Calculated properties

Formula	Symmetry	System	Method	Remark	Result
Zn3N2 (zinc nitride)	No. 139	on the lattice of Mn3N2	GGA-PBEsol	-	average nearest-neighbor distance ⟨dNN⟩ 1.881 Å; Zn-site bond distance averaged over the first neighbor shell 1.981 Å
C4H7I2NS2	Cc	+2.4% uniaxial strain along [010], other dimensions held	r²SCAN	-	average nearest-neighbor distance ⟨dNN⟩ 1.411 Å; distance from nitrogen to the closest atom in its first coordination shell 1.322 Å; maximum first-shell bond length around nitrogen 1.464 Å
Pd3CoPtNi5	Pm	on the lattice of Fe3CoPtNi5	GGA-PBEsol	-	average nearest-neighbor distance ⟨dNN⟩ 2.435 Å; average of the 12 shortest interatomic distances from the Pd site 2.528 Å
Eu4MgIn3	No. 166	on the lattice of Ca4MgIn3	GGA-PBEsol	-	average nearest-neighbor distance ⟨dNN⟩ 3.268 Å; Eu-site bond distance averaged over the first neighbor shell 3.434 Å
Zr4VB3N2	No. 166	on the lattice of Zr4VC3N2	GGA-PBEsol	-	average nearest-neighbor distance ⟨dNN⟩ 2.229 Å; average of the 6 shortest interatomic distances from the B site 2.268 Å
LaAu	P63/mmc	on the lattice of LaPt	r²SCAN	-	average nearest-neighbor distance ⟨dNN⟩ 2.950 Å; average of the 8 shortest interatomic distances from the Au site 2.992 Å
Fe4Sb5O13	P-1	on the lattice of Fe4As5O13	r²SCAN	-	average nearest-neighbor distance ⟨dNN⟩ 1.952 Å; average of the 3 shortest interatomic distances from the Sb site 1.971 Å
In5AlSb3As3	No. 156	-	GGA-PBEsol	-	average nearest-neighbor distance ⟨dNN⟩ 2.670 Å; cell length a 4.418 Å; cell length c 21.66 Å; average of the 4 shortest interatomic distances from the In site 2.713 Å
ZrTiO4 (zirconium titanate)	No. 4	+3.38% shear strain between [010] and [001]	r²SCAN	-	average nearest-neighbor distance ⟨dNN⟩ 1.964 Å; distance from titanium to the closest atom in its first coordination shell 1.832 Å; maximum first-shell bond length around titanium 2.300 Å
Yb3PbC	No. 221	-	r²SCAN	doubtful: two programs disagree under PBEsol	average nearest-neighbor distance ⟨dNN⟩ 2.670 Å; cell length a 4.932 Å; average of the 12 shortest interatomic distances from the Pb site 3.488 Å
ZnSbAs	No. 156	-4.5% biaxial strain in the (0001) plane, other dimensions held	r²SCAN	-	average nearest-neighbor distance ⟨dNN⟩ 2.628 Å; distance from antimony to the closest atom in its first coordination shell 2.777 Å; maximum first-shell bond length around antimony 2.797 Å
NbMoAs4	No. 10	+0.75% shear strain between [010] and [001]	r²SCAN	-	average nearest-neighbor distance ⟨dNN⟩ 2.578 Å; distance from niobium to the closest atom in its first coordination shell 2.633 Å; maximum first-shell bond length around niobium 3.376 Å
CdH2	No. 62	on the lattice of CaH2	GGA-PBEsol	-	average nearest-neighbor distance ⟨dNN⟩ 1.812 Å; average of the 9 shortest interatomic distances from the Cd site 2.436 Å
Nb2NiBi	No. 11	+1% biaxial strain in the (010) plane, other dimensions held	r²SCAN	-	average nearest-neighbor distance ⟨dNN⟩ 2.618 Å; distance from nickel to the closest atom in its first coordination shell 2.594 Å; maximum first-shell bond length around nickel 2.659 Å
Ba5Ga5Sn	No. 187	+2.4% biaxial strain in the (0001) plane, other dimensions held	r²SCAN	-	average nearest-neighbor distance ⟨dNN⟩ 3.162 Å; distance from barium to the closest atom in its first coordination shell 3.532 Å; maximum first-shell bond length around barium 4.461 Å
CuMnGaS3	P1	spins up-down-up-down	GGA-PBEsol	-	average nearest-neighbor distance ⟨dNN⟩ 2.276 Å
CaCoPd2Ga4	No. 166	on the lattice of CaCoNi2Ga4	GGA-PBEsol	-	average nearest-neighbor distance ⟨dNN⟩ 2.504 Å; average of the 10 shortest interatomic distances from the Pd site 2.632 Å
Zr2IrNi	No. 38	on the lattice of Zr2CoNi	r²SCAN	-	average nearest-neighbor distance ⟨dNN⟩ 2.641 Å; average of the 9 shortest interatomic distances from the Ir site 2.691 Å
MnNiGe	No. 194	spins up-up-down-down	GGA-PBEsol	-	average nearest-neighbor distance ⟨dNN⟩ 2.404 Å
CaRhCl6	No. 148	+2.25% shear strain between [0001] and [11-20]	r²SCAN	-	average nearest-neighbor distance ⟨dNN⟩ 2.376 Å; distance from rhodium to the closest atom in its first coordination shell 2.322 Å; maximum first-shell bond length around rhodium 2.327 Å
Mg3Pb4S3Se4	No. 160	+3.38% shear strain between [11-20] and [0001]	r²SCAN	-	average nearest-neighbor distance ⟨dNN⟩ 2.807 Å; distance from sulfur to the closest atom in its first coordination shell 2.634 Å; maximum first-shell bond length around sulfur 3.069 Å
Mg3HgZn4Se8	No. 156	-3% biaxial strain in the (0001) plane, other dimensions held	HSE	-	average nearest-neighbor distance ⟨dNN⟩ 2.462 Å; distance from zinc to the closest atom in its first coordination shell 2.431 Å; maximum first-shell bond length around zinc 2.455 Å
GaAlSTeSe	P1	-1.5% biaxial strain in the (100) plane, other dimensions held	r²SCAN	-	average nearest-neighbor distance ⟨dNN⟩ 2.331 Å; distance from gallium to the closest atom in its first coordination shell 2.203 Å; maximum first-shell bond length around gallium 2.650 Å
Ga3Al5N7P	No. 156	+0.75% shear strain between [1-100] and [0001]	r²SCAN	-	average nearest-neighbor distance ⟨dNN⟩ 1.936 Å; distance from gallium to the closest atom in its first coordination shell 1.951 Å; maximum first-shell bond length around gallium 2.196 Å
HfZrSi4C6	No. 8	+2% biaxial strain in the (001) plane, other dimensions held	HSE	-	average nearest-neighbor distance ⟨dNN⟩ 1.952 Å; distance from hafnium to the closest atom in its first coordination shell 2.132 Å; maximum first-shell bond length around hafnium 2.224 Å
Ba2Al3InO8	No. 143	on the lattice of Ba2Al3GaO8	HSE	-	average nearest-neighbor distance ⟨dNN⟩ 1.904 Å; average of the 4 shortest interatomic distances from the In site 2.004 Å
Na2CdBr4	No. 65	-2.25% uniaxial strain along [001], other dimensions held	HSE	-	average nearest-neighbor distance ⟨dNN⟩ 2.841 Å; distance from cadmium to the closest atom in its first coordination shell 2.799 Å; maximum first-shell bond length around cadmium 2.802 Å
Cd2SnGeP4	No. 40	on the lattice of Cd2SnGeAs4	r²SCAN	-	average nearest-neighbor distance ⟨dNN⟩ 2.489 Å; average of the 4 shortest interatomic distances from the P site 2.607 Å
TiTe3 (titanium tritelluride)	No. 123	+2% biaxial strain in the (110) plane, other dimensions held	GGA-PBEsol	-	average nearest-neighbor distance ⟨dNN⟩ 3.011 Å; distance from tellurium to the closest atom in its first coordination shell 3.011 Å; maximum first-shell bond length around tellurium 3.087 Å
Pd3Co3Ni	Fmm2	on the lattice of Fe3Co3Ni	GGA-PBEsol	-	average nearest-neighbor distance ⟨dNN⟩ 2.315 Å; Pd-site bond distance averaged over the first neighbor shell 2.595 Å
Y5PAs4	No. 71	+2.4% biaxial strain in the (001) plane, other dimensions held	r²SCAN	-	average nearest-neighbor distance ⟨dNN⟩ 2.924 Å; distance from phosphorus to the closest atom in its first coordination shell 2.896 Å; maximum first-shell bond length around phosphorus 2.968 Å
β-Ga2Se3	Cc	+2% uniaxial strain along [001], other dimensions held	r²SCAN	-	average nearest-neighbor distance ⟨dNN⟩ 2.392 Å; distance from selenium to the closest atom in its first coordination shell 2.339 Å; maximum first-shell bond length around selenium 2.481 Å